Simulation summary

trigonal NbWMo (space group P3m1, #156) was studied in DFT (r2SCAN), where its density of states within about 0.2 eV of the Fermi energy equals 0.465 states/eV per atom, its mean Fermi velocity ⟨vF⟩ equals 7.797 10⁵ m/s, its directionally averaged bare plasma frequency equals 7.608 eV, its in-plane Drude plasma frequency equals 7.573 eV, its Drude plasma frequency for light polarized along c equals 7.679 eV and its product of resistivity and electron mean free path, averaged over directions equals 7.964 10⁻¹⁶ Ω m².
tetragonal Ta3Li2 (space group I4/mmm, #139) was studied in DFT-PBEsol, where its density of states within about 0.2 eV of the Fermi energy equals 0.741 states/eV per atom, its Hill-averaged shear modulus GH equals 33.69 GPa, its Hill Young's modulus EH equals 86.45 GPa, its c11 equals 134.5 GPa, its c12 equals 81.14 GPa and its c13 equals 39.59 GPa.
Within vdW-DF, orthorhombic TaTiVSi6 (space group Fmm2, #42) is found to have a density of states within about 0.2 eV of the Fermi energy of 0.476 states/eV per atom.
Within hybrid DFT (HSE06), orthorhombic Ta3Nb5Au2 (space group Amm2, #38) (at p = 4 GPa) is found to have a density of states within about 0.2 eV of the Fermi energy of 0.687 states/eV per atom.
Within DFT (r2SCAN), tetragonal AuSn2In (space group I-4m2, #119) (cell parameters taken from AuAg2In) is found to have a density of states within about 0.2 eV of the Fermi energy of 0.329 states/eV per atom, a directionally averaged bare plasma frequency of 9.810 eV, an in-plane Drude plasma frequency of 9.699 eV, a Drude plasma frequency for light polarized along c of 10.03 eV, a product of resistivity and electron mean free path, averaged over directions of 7.621 10⁻¹⁶ Ω m² and a ρλ perpendicular to the c-axis of 7.776 10⁻¹⁶ Ω m².
trigonal Hf2TiSe4Te2 (space group P3m1, #156) was studied in PBEsol+SOC, where its density of states within about 0.2 eV of the Fermi energy equals 0.280 states/eV per atom.
hexagonal Ni3InSi2 (space group P6/mmm, #191) was studied in MGGAC, where its density of states within about 0.2 eV of the Fermi energy equals 0.279 states/eV per atom.
cubic MnAl (space group Pm-3m, #221) ((111)-plane biaxial strain: +2%) was studied in r2SCAN+SOC, where its density of states within about 0.2 eV of the Fermi energy equals 0.519 states/eV per atom, its largest local magnetic moment (spin contribution) equals 3.420 Bohr magnetons and its magnitude of the largest atomic orbital magnetic moment equals 0.011 Bohr magnetons. In the lab, unstrained MnAl (τ, P4/mmm) shows an ordered moment of 1.94 μB (for Mn).
Within DFT (r2SCAN), orthorhombic RuAgCu2 (space group Pmm2, #25) is found to have a density of states within about 0.2 eV of the Fermi energy of 0.507 states/eV per atom, a mean Fermi velocity ⟨vF⟩ of 4.532 10⁵ m/s, a directionally averaged bare plasma frequency of 5.242 eV and a product of resistivity and electron mean free path, averaged over directions of 10.64 10⁻¹⁶ Ω m².
Within HISS, WVSi2C4 (space group P3m1) is found to have a density of states within about 0.2 eV of the Fermi energy of 0.265 states/eV per atom.
Within WC, CeMg2Si2-type BaPd2As2 is found to have a density of states within about 0.2 eV of the Fermi energy of 0.471 states/eV per atom.
Within SCAN, HfRuRhGa (space group F-43m) (+1.5% biaxial strain in the (001) plane) is found to have a density of states within about 0.2 eV of the Fermi energy of 0.089 states/eV per atom, an elastic strain energy of 8.754 meV per atom and a mean in-plane stress σ∥ (positive = tensile) of 6.133 GPa.
Within SOGGA, trigonal Sc2CuGa3 (space group P3m1, #156) is found to have a density of states within about 0.2 eV of the Fermi energy of 0.275 states/eV per atom.
Hf3Sb (space group Pm-3n) (on the lattice of Ti3Sb) was studied in DFT-PBEsol, where its density of states within about 0.2 eV of the Fermi energy equals 1.008 states/eV per atom.
orthorhombic RuPtO4 (space group Cmmm, #65) ((001)-plane biaxial strain: -2.4%) was studied in hybrid DFT (HSE06) (remark: doubtful: the run may have ended in a false, metastable or unconverged electronic or spin state), where its density of states within about 0.2 eV of the Fermi energy equals 0.202 states/eV per atom.
Ti3In (space group I4/mmm) was studied in hybrid DFT (HSE06), where its density of states within about 0.2 eV of the Fermi energy equals 0.562 states/eV per atom and its mean Fermi velocity ⟨vF⟩ equals 3.838 10⁵ m/s.
Zn4CdS3Se2 (space group I4mm) was studied in DFT (r2SCAN), where its density of states within about 0.2 eV of the Fermi energy equals 0.079 states/eV per atom.
Within hybrid DFT (HSE06), trigonal V6N (space group P-31m, #162) (cell parameters taken from Ti6N) is found to have a density of states within about 0.2 eV of the Fermi energy of 0.909 states/eV per atom.
RbMoSeO6 (space group P312) (on the lattice of RbMoTeO6) was studied in PBEsol+U (remark: doubtful: a missing or small moment may come from starting with too little spin, or none), where its density of states within about 0.2 eV of the Fermi energy equals 0.197 states/eV per atom.
Within MS-B86bl, cubic WIr3 (space group Pm-3m, #221) is found to have a density of states within about 0.2 eV of the Fermi energy of 0.658 states/eV per atom and a mean Fermi velocity ⟨vF⟩ of 4.776 10⁵ m/s.
Within r2SCAN+SOC, tetragonal YPt3Ga4 (space group P4/mmm, #123) is found to have a density of states within about 0.2 eV of the Fermi energy of 0.452 states/eV per atom.
Within vdW-DF, hexagonal ScMnPb (space group P63/mmc, #194) is found to have a density of states within about 0.2 eV of the Fermi energy of 0.947 states/eV per atom, a spin polarisation in the vicinity of the Fermi level of -55.10 % and a largest local magnetic moment (spin contribution) of 3.500 Bohr magnetons.
rhombohedral Sr2Al3Zn (space group R-3m, #166) was studied in hybrid DFT (HSE06), where its density of states within about 0.2 eV of the Fermi energy equals 0.477 states/eV per atom.
A15 Ta3Au was studied in DFT (LDA), where its density of states within about 0.2 eV of the Fermi energy equals 1.428 states/eV per atom.